Simulation summary

Task: estimate the DFT-r2SCAN result for SnCo3B (Pm-3m).
Answer: ⟨V_Bader⟩(Co) 11.2 Å³, ⟨V_Bader⟩(Sn) 16.4 Å³ and ⟨V_Bader⟩(B) 7.3 Å³

Task: estimate the DFT-r2SCAN result for BaAl2GeS6 (P1).
Answer: ⟨V_Bader⟩(Ba) 28.7 Å³, ⟨V_Bader⟩(Al) 5.1 Å³, ⟨V_Bader⟩(Ge) 12.6 Å³ and ⟨V_Bader⟩(S) 30.6 Å³

Task: estimate the DFT-r2SCAN result for the 119Sn Mössbauer spectrum of Ba2Au4Zn3Sn (P-4m2).
Answer: Sn isomer shift δ (vs. CaSnO3 or SnO2) 1.98 mm/s, Mössbauer quadrupole splitting of tin 0.51 mm/s, electric field gradient Vzz at Sn -6.18 ×10²¹ V/m² and Sn quadrupolar asymmetry parameter ηQ 0.00

Task: estimate the r2SCAN+rVV10 result for InCdAgS3 (Cm).
Answer: shortest In–S distance 2.42 Å, shortest Cd–S distance 2.49 Å and shortest Ag–S distance 2.53 Å

Task: estimate the DFT-r2SCAN result for Pt2Sc (I41/amd).
Answer: average interband dielectric loss factor ε″ over the 800–2500 nm band 24

Q: What does DFT-r2SCAN give for ScKHBP2O9 (P-1)?
A: The single-crystal elastic constant C45 is -4.0 GPa, the single-crystal elastic constant C46 is -5.9 GPa and the single-crystal elastic constant C56 is -7.3 GPa.

Q: What does DFT-r2SCAN give for La3ZnN3 (P4/mmm)?
A: The shortest Zn–N distance is 1.96 Å and the shortest La–N distance is 2.52 Å.

Task: estimate the r2SCAN+rVV10 result for Cd2HgS3 (Cc).
Answer: B0 63 GPa

Task: estimate the DFT-r2SCAN result for SnIn3Zn4Ba2 (P-4m2).
Answer: In 5p orbital occupancy per atom 3.1, barycentre of the filled part of the In 5p band referenced to the Fermi energy -2.12 eV, Sn 5s orbital occupancy per atom 1.6, barycentre of the filled part of the Sn 5s band referenced to the Fermi energy -7.13 eV, Sn 5p orbital occupancy per atom 3.4 and barycentre of the filled part of the Sn 5p band referenced to the Fermi energy -2.60 eV

Q: What does DFT-r2SCAN give for ordered Mg0.8Zn0.2In (P-1)?
A: The imaginary part of the interband dielectric function at 3 eV is 5.5 and the imaginary part of the interband dielectric function at 5 eV is 1.1.

Q: What does DFT-r2SCAN give for GaNiTi (P-6m2)?
A: The Ga 4p orbital occupancy per atom is 2.6 and the barycentre of the filled part of the Ga 4p band referenced to the Fermi energy is -3.11 eV.

Q: What does r2SCAN+rVV10 give for Cs3Pr3NpS8 (R-3m) (remark: 4f levels left out)?
A: The calculated min. direct gap is 1.58 eV.